Computed values

SevenNet-l3i5 (machine-learned potential) run on Sr4PbSe5 [I4/m] finished: V/N = 31.1 Å³ per atom
PBEsol run on Be2Sn2P2BiSb [P1] finished: V/N = 23.7 Å³ per atom
r²SCAN+SOC run on La2ZnIn [P4/mmm] finished: V/N = 28.7 Å³ per atom
r²SCAN+D3(BJ) run on CaLaSi2 [Cmcm] finished: V/N = 24.3 Å³ per atom